Computed values

## triclinic Ba3SrIn2Ga2O10 (space group P1)
DFT (PBEsol) results
mean distance from Sr to its 9 nearest neighbours: 2.798 Å

## Ba3SrIr2O8 (space group Amm2)
DFT (r2SCAN) results
mean distance from Sr to its 9 nearest neighbours: 2.726 Å